DFT results

crystal, symmetry, case, theory, remark, result
an extra Zn atom in amorphous Ta50Si20N30, -, "relaxed from the largest voids, mean over sites", PBEsol on r2SCAN geometries, not checked against measurements; a learned potential made the glass, solution energy relative to bulk Zn 0.81 eV
the gas-phase dissociative electron attachment e⁻ + AsHBr → AsH⁻ + Br, -, -, CCSD(T)//ωB97X-D3(BJ), not checked against measurements, thermodynamic threshold (T = 0 K) 1.47 eV
NiAl (nickel monoaluminide), "Pm-3m, cubic", "P(i), ground-state configuration, P adjacent to 4 Ni and 4 Al, for PH3 reacting to give dissolved P and free H2", DFT (r2SCAN), not checked against measurements, energy of solution ΔE_sol (ZPE not included) 4.31 eV; ZPE-corrected solution energy 4.14 eV
gas-phase dissociative electron attachment e⁻ + GeMe3(SiCl3) → GeMe3 + SiCl3⁻, -, -, PBE0-D3(BJ)//ωB97X-D3(BJ), not checked against measurements, thermodynamic threshold (T = 0 K) 0.48 eV
third transition state in the aqueous cleavage of the Si-O bond of Si(OSiH3)2F-OSiH3 (a cluster model of SiO2) by HF with H3PO4, -, "3 further explicit waters, etchant at 1 mol/L, its parts already together, associative path; at this point: Si-O breaks", B3LYP-D4/C-PCM, -, Si–O_LG distance (LG: leaving group) 2.095 Å; magnitude of the imaginary wavenumber 46 cm-1
amorphous SiO2 with 4.1×10¹⁴ OH/cm², -, "reaction O-[C4H12NSi]* + Ru(EtCp)(dmpd) → O-Ru(EtCp)* + [C4H12NSi]dmpd (Ru(EtCp)(dmpd) = (2,4-dimethylpentadienyl)(ethylcyclopentadienyl)ruthenium) at a full inhibitor layer of bis(dimethylamino)dimethylsilane (bound by SiMe2(NMe2)2 + H* → SiC4H12N* + C2H7N; 2.1 per nm²), 1.45 nm² supercell, gas pressure 10 Pa", transition-state theory on r2SCAN+rVV10, "not checked against measurements; from a constrained structure, not a true saddle; one patch of a glass that a learned potential made; the final products' energy is unknown; the slab has a lower form; with estimated vibrations", "log₁₀ of the net reaction rate per surface site (s⁻¹) at 150 °C, side reactions ignored -40.2; log₁₀ of the net reaction rate per surface site (s⁻¹) at 250 °C, side reactions ignored -32.8; log₁₀ of the net reaction rate per surface site (s⁻¹) at 350 °C, side reactions ignored -27.8"
gas-phase abstraction from NbF5 by SiH3 to form NbF4 and SiH3F, -, -, PBE0-D3(BJ)//ωB97X-D3(BJ), the same calculation in ωB97M-V missed its lab check on transition metals' reaction enthalpies, heat of reaction ΔH at 298 K -101.2 kJ mol⁻¹
a-In-Zn-O (cation ratio In:Zn = 1:3), -, "O atom (neighbours Zn at 1.91 Å (which has 3 O), Zn at 2.00 Å (4 O), Zn at 2.01 Å (4 O), In at 2.14 Å (5 O); 3.08 Å from the defect) at an O vacancy (charge +2; the missing O was bonded to 2 In and 2 Zn; nearest metals In at 2.2 Å, Zn at 2.5 Å, Zn at 2.5 Å, In at 2.7 Å and In at 3.2 Å)", HSE06 ΔSCF on r2SCAN geometries, "not checked against measurements; a learned potential made the glass; without the cell's charged background, about 0.2 eV higher per unit of positive charge", O 1s XPS binding energy shift vs. the mean over O atoms in the defect-free film 0.53 eV
F-43m SiGe host with indium incorporated at 0.926% of the germanium lattice positions (2.2×10²⁰ cm⁻³), -, "periodically doped ordered alloy, neutral impurities, r2SCAN cell parameters from before doping, excluding SOC", DFT (r2SCAN), not checked against measurements, "scattering potential of the dopant for valence band holes (product of cell volume and r.m.s. matrix element, wave vector change 0.38 Å⁻¹, 0.14 eV from the band edge) 150 eV Å³"
non-crystalline In–Ga–Zn oxide with [In]:[Ga]:[Zn] = 2:1:2, -, "O atom (bonded to 1 Ga and 2 Zn; 3.28 Å from the defect) at interstitial H (charge -1; as a hydroxyl; nearest metals Ga at 2.5 Å, Ga at 2.6 Å, Zn at 2.7 Å, Zn at 2.7 Å and Zn at 3.0 Å)", DFT (r2SCAN), "such values missed their lab check; a learned potential made the glass; it may ionize in a larger cell; metals trap two of the electrons, and in HSE06 such forms are almost never as stable as charge +1; includes a lasting rearrangement of the glass", ¹⁷O quadrupolar coupling constant C_Q 4.54 MHz; EFG tensor asymmetry 0.58
"a-InGaZnO4 surface, OH coverage 6.9 nm⁻²", -, "reaction O-In(acac)2* + H2O → O-In(OH)(acac)* + Hacac (co-reactant's ligand exchange; following O-H* + In(acac)3 → O-In(acac)2* + Hacac; the grafted In is bonded to two O of the surface), slab model with a 1.16 nm² lateral cell", r2SCAN+rVV10, not checked against measurements; one patch of a glass that a learned potential made, "binding energy before reaction (negative if bound) -0.96 eV; energy of the separated products relative to the separated reactants 1.29 eV; E(separated products, best site found) − E(separated reactants) 0.98 eV; reaction energy ΔE, separated reactants → adsorbed products (before desorption) 0.03 eV; product desorption energy 1.26 eV"
Cu, Fm-3m, "B step (close-packed, with a triangular microfacet) on the (111) surface, unreconstructed, one layer high", r2SCAN+rVV10 on rescaled PBEsol geometries, not checked against measurements; fitted to a few narrow terraces, step-step repulsion strength A (energy per length A/w² at step spacing w) 195 meV Å
a shorted capacitor of polar (Pca21) Hf0.5Zr0.5O2 (001) between Ti-ended TiN(111) electrodes, -, "8 cation planes thick, ordered alloy, rock-salt TiN strained to fit the film, abrupt single-domain model, polarization counted from cubic fluorite, with 1/2 F added for each outermost cation at its top interface, polarized toward the top interface", PBEsol with a finer k-mesh on r2SCAN+rVV10 geometries, the same calculation in HSE06 missed its lab check; sensitive to spin, Schottky barrier for electrons ΦBn (P away from the contact) 0.77 eV; n-type SBH (polarization into the interface) 0.63 eV; hole injection barrier at the electrode from which the polarization points away 3.28 eV; hole Schottky barrier height with polarization pointing toward the interface 3.42 eV
TiAl thermal ALD (TiCl4 → AlCl3 → H2) on Al-terminated gamma-TiAl(110), -, "doses: 10 Pa for 2 s then 100 Pa for 10 s then 100 Pa for 10 s, with 5 s purges", a mean-field microkinetic model on RPBE//rev-vdW-DF2 (worse than guessing on published processes), "this model missed its lab check; saturation is unsure, as dense layers rebuild the surface; no growth of TiAl; that may be false, as this functional puts deposition too far uphill", net growth per cycle (GPC) of Al at 100 °C -0.011 atoms/nm²; net growth per cycle (GPC) of Ti at 100 °C -0.011 atoms/nm²
diffusion of the Co self-interstitial along the coincidence interface of Si-terminated CoSi2(111) with β-Si3N4(0001), -, "lattices matched 4:1 by surface cells, in-plane rotation 0°, Si3N4 lattice strained to fit by -1.2% and -1.2%", DFT (PBEsol), the same calculation in r2SCAN missed its lab check; an idealized interface; not relaxed in its magnetic state, point-defect segregation energy from bulk CoSi2 (negative if exothermic) 0.16 eV
non-crystalline In–Ga–Zn oxide with [In]:[Ga]:[Zn] = 2:3:1, -, "Ga atom (bonded to 4 O; 2.77 Å from the defect) at interstitial H (charge +1; as a hydroxyl; nearest metals Ga at 2.4 Å, Ga at 2.5 Å, Ga at 2.8 Å, Ga at 2.8 Å and In at 3.2 Å)", HSE06 on r2SCAN geometries, such values missed their lab check; a learned potential made the glass, ⁷¹Ga quadrupolar coupling constant C_Q 10.6 MHz
the gas-phase dissociative electron attachment e⁻ + SiH3SiH → SiH + SiH3⁻, -, -, CCSD(T)//ωB97X-D3(BJ), not checked against measurements, thermodynamic threshold (T = 0 K) 1.24 eV
reaction cyclo[CH(SiI3)CHCHCHCH]* → cyclo[CH(SiI2)CHCHCHCH]* + I* on Si-terminated C49-TiSi2(021) (axes a < c < b), -, -, optB88-vdW//rev-vdW-DF2, the same calculation in rev-vdW-DF2 missed its lab check, "activation energy (Ea) relative to the adsorbed reactant state 0.49 eV; Ea,app (from the gas-phase reactant) -0.93 eV"
bare MgO(100), -, "recoil ejection of O from the surface, kick along the outward normal to the O atom, which has 5 O-Mg bonds to the surface and is outermost, 1.41 nm² cell at 0 K", r2SCAN molecular dynamics, "not checked against measurements; from the kinematics of one elastic head-on hit from behind, so not a sputtering threshold", binary-collision lower limit on the He ion energy needed for the threshold recoil 17.3 eV; binary-collision lower limit on the Ne ion energy needed for the threshold recoil 11.2 eV; binary-collision lower limit on the Ar ion energy needed for the threshold recoil 13.5 eV; binary-collision lower limit on the Kr ion energy needed for the threshold recoil 20.5 eV; binary-collision lower limit on the Xe ion energy needed for the threshold recoil 28.6 eV; minimum electron kinetic energy needed to reach the recoil threshold 75.1 keV
"hydroxylated ZrO2 (monoclinic) (-111), 4.5 bridging OH/nm^2", -, "reaction O-Zr(NMe2)3* → O-Zr(NMe2)(NMeCH2)* + HNMe2 (hydrogen transfer between ligands; following O-H* + Zr(NMe2)4 → O-Zr(NMe2)3* + HNMe2; the grafted Zr is bonded to two O of the surface), slab model with a 1.33 nm² lateral cell", HSE06-D3(BJ)//r2SCAN+rVV10, not checked against measurements, "reaction energy ΔEr to the isolated products 2.15 eV; energy of reaction to the separated products, best of the sites examined 1.98 eV; reaction energy to the adsorbed products, before desorption 0.94 eV; product desorption energy 1.21 eV"
the reaction SiCl* + H* → HCl* + Si* on Si-terminated IrSi(011) (axes b < a < c), -, -, r2SCAN+rVV10//rev-vdW-DF2, not checked against measurements, ΔEr (each adsorbed species calculated separately) 1.43 eV
"p(2×1)-O/Mo(110) (0.5 ML, threefold hollow)", -, "C atom (in CH3; bonded to 3 H, and to 3 Mo of the surface) of reacted InMe3 (split into CH3In (on Mo) and 2 × CH3 (on Mo)), surface coverage 0.89 nm⁻²", r2SCAN+rVV10, other products may be lower, d_min(C–H) 1.10 Å; max. C-H bond distance 1.13 Å; shortest C–Mo bond length to the surface 2.35 Å; longest adsorbate–surface C–Mo bond 2.60 Å; height z (z = 0 at the top heavy atom of the adsorbate-free surface) 0.7 Å
F-43m SiGe host with bismuth incorporated at 3.7% of the germanium lattice positions (8.7×10²⁰ cm⁻³), -, "periodically doped ordered alloy, neutral impurities, r2SCAN cell parameters from before doping, excluding SOC", LAK on r2SCAN geometries, not checked against measurements, number of free electrons per dopant atom 1
Si–N bond cleavage in Si(NH2)3-NHCH3 (a cluster model of SiCN) by HF in aqueous solution, -, "3 extra explicit H2O, [etchant] = 1 M, associative pathway", PBE0-D3(BJ)/SMD//B3LYP-D4, this method missed its lab check, "Gibbs free energy of the reactant complex relative to the separated reactants at 25 °C -18.2 kJ mol⁻¹; Gibbs free energy change at 25 °C from the separated reactants to transition state 1 (Si-F bond-forming step) 5.8 kJ mol⁻¹; Gibbs free energy of the intermediate (adduct) relative to the separated reactants at 25 °C -54.6 kJ mol⁻¹; Gibbs free energy of TS2 (Si–N bond cleavage) relative to the separated reactants at 25 °C -28.4 kJ mol⁻¹; product-complex free energy at 25 °C, referenced to the free reactants -95.2 kJ mol⁻¹"